Simulation summary

1. LaYMg₂Au₄ [R3̄m, #166]: r2SCAN meta-GGA electronic DOS at the Fermi energy 0.60 per eV per atom
2. K4Li2TiGe4O13 [P4nc]: HSE06 hybrid DFT calculated E_g (direct) 5.54 eV, calculated band gap including spin-orbit coupling 5.46 eV